1. monoclinic HfO2 in P21/c, N on O's site, charge +2, spin 1/2, on the O site with 3 Hf at a mean 2.08 Å, about C1 symmetry: PBEsol on HSE06 geometries total spin population on the Hf atoms 0.02 electrons, total spin population on the N atoms 0.70 electrons, total spin population on the O atoms 0.28 electrons
2. HfZrO4 in Pc, Sb on Hf's site, polar orthorhombic phase, Hf and Zr in alternate (001) planes, charge -2, spin 1/2, about C1 symmetry: DD-PBE0 on HSE06 geometries (remark: this charge is never the stable one; a lower, rearranged state exists) total spin population on the Hf atoms 0.04 electrons, total spin population on the O atoms 0.32 electrons, total spin population on the Sb atoms 0.06 electrons, total spin population on the Zr atoms 0.59 electrons